DFT results

Calculations on Cr5S4 (space group I4/m) with PET-OMat-S (machine-learned potential) (remark: not the ground state; without LO-TO splitting) yield a highest optical phonon frequency at Γ of 405 cm^-1.

Calculations on cubic BaFeO3 (space group Pm-3m) with HISS (remark: without LO-TO splitting) yield a highest optical phonon frequency at Γ of 463 cm^-1.